At the r²SCAN, for the best-conducting or the mean polarisation level, Ni8Zr3Mg [R3m] (remark: above a zero of ε1 at 0.53 eV that is too damped to count) shows an Epl of the lowest plasmon mode (best-conducting or average polarization) of 15.15 eV.